Q: What does r2SCAN ΔSCF on r2SCAN+rVV10 geometries give for a Mo atom (bonded to 2 O and 2 Cl, and to 2 O of the surface) of intact adsorbed MoO2Cl2 on amorphous InGaZnO₄ with 6.9 OH groups/nm² (at a coverage of 0.86/nm²) (remark: its lab check passed, but had no case like this; one small patch, and a learned potential made the glass; the surface is metastable, as it has a lower form; partly dissociated, with a bond stretched by over 18%; its calibration, in a metal, may not carry over; at best metastable, as a reacted form is lower; a bond of the surface opens; less sure, as electrons probably drifted into a level that the hole pulls down; functionals disagree widely; less sure for a transition metal in a compound)?
A: The Mo 3d5/2 BE (vs. E_vac of the adsorbate-free surface, one-point calibration to experiment) is 237.15 eV.

Q: What does scalar-relativistic Hartree-Fock give for an isolated pair of neutral He and Ga atoms (lowest electronic state found, relative to the separate atoms) (remark: not checked against measurements)?
A: The interatomic potential at 0.3 Å is 521.9 eV, the interatomic potential at 0.35 Å is 355.6 eV, the interatomic potential at 0.4 Å is 253.3 eV, the interatomic potential at 0.45 Å is 187.3 eV, the interatomic potential at 0.5 Å is 142.4 eV and the interatomic potential at 0.6 Å is 86.40 eV.

Task: estimate the HISS result for an O vacancy near the interface of amorphous Al2O3 on amorphous SiO2 (2.6 Å into the amorphous Al2O3 from interface 1, at a site bonded to 3 Al) (remark: one site in one model; the same calculation in HSE06 missed its lab check).
Answer: +1/0 CTL referenced to the VBM of amorphous Al₂O₃ 4.68 eV

Q: What does r2SCAN+rVV10 on rev-vdW-DF2 geometries give for an ordered monolayer of the phosphonic acid C12H27O3P (R-PO(OH)2 → RPO3* + H2, R = dodecyl) on bare Ta(110) (4.35 molecules per nm², 1 per cell) (remark: not checked against measurements)?
A: The energy of reaction per attached molecule starting from the unfunctionalised substrate and the gas (negative if downhill) is -5.04 eV and the surface work function prior to functionalisation is 5.01 eV.

Task: estimate the TASK on r2SCAN geometries result for diamond-cubic Ge (Fd-3m) with 3.12% of its atoms replaced by Tl (1.4×10²¹ cm⁻³) (periodic dopants in the neutral charge state, undoped r2SCAN lattice vectors, spin-orbit effects omitted, bottom of the conduction band taken at L) (remark: not checked against measurements).
Answer: penetration of the Fermi level into the valence band 0.502 eV and depth of E_F below the CB edge 1.096 eV

Task: estimate the ωB97X-D3(BJ) result for gaseous VO2Br⁺ (doublet, cation of: bromodioxovanadium).
Answer: zero-point vibrational energy 0.198 eV

Q: What does binary-encounter-Bethe (BEB) theory on Hartree-Fock orbitals with an ωB97M-V threshold give for gaseous GaFI (name: fluoroiodogallium) (remark: not checked against measurements)?
A: The total ionization cross section at an incident electron energy of 70 eV is 8.61 Å², the total ionization cross section at an incident electron energy of 100 eV is 8.25 Å², the total ionization cross section at an incident electron energy of 200 eV is 6.58 Å², the total ionization cross section at an incident electron energy of 500 eV is 4.03 Å² and the total ionization cross section at an incident electron energy of 1000 eV is 2.52 Å².

Q: What does r2SCAN meta-GGA give for Cu-site Ga at the (111) ISF in Cu [Fm3̄m] (remark: not checked against measurements)?
A: The segregation energy at the site closest to the fault plane (negative = bound) is -0.065 eV.

Task: estimate the r2SCAN-D4//ωB97X-D3(BJ) result for the gas-phase dissociative electron attachment e⁻ + SbH2(NEtMe) → SbH2 + NEtMe⁻ (remark: not checked against measurements).
Answer: 0 K thermochemical threshold energy 1.26 eV

Task: estimate the r2SCAN meta-GGA result for Li diffusion by exchange with a vacancy in Rh [Fm3̄m] (substitutional on the Rh site, paired with V_Rh).
Answer: Bader atomic charge of lithium in the transition-state configuration 0.84 e, magnetic moment of Li at the transition state 0.0 μB, relaxation volume at the saddle point -5.2 Å3 and minimum Li-Rh distance at the transition state 2.36 Å

Task: estimate the DFT (PBEsol) result for the non-close-packed step running along [11̄00] on the (0001) surface of Ru [P6₃/mmc] (unreconstructed monatomic steps, vicinal (112̄6) surface, terrace width 4.0 Å, averaged over the two alternating steps and over Ru atoms with coordination number 11 (cutoff 3.15 Å)).
Answer: outward relaxation perpendicular to the vicinal surface relative to the bulk-terminated position 0.04 Å, average relative bond-length change Δd/d_bulk -0.4 % and occupied d-band center relative to the Fermi level -3.22 eV

Task: estimate the PBE0-D3(BJ)//ωB97X-D3(BJ) result for the reactant complex of the gas-phase reaction Hf(CH3O)(MeCp)2(CH3) + cyclo[OSiH2OSiH2] → Hf(OSiH2OSiH2OCH3)(MeCp)2(CH3) (singlet; second reactant: a molecular model of a siloxane ring of two Si; surface modeled: silica) (remark: not checked against measurements).
Answer: enthalpy at 298 K with respect to the infinitely separated reactants -40.7 kJ/mol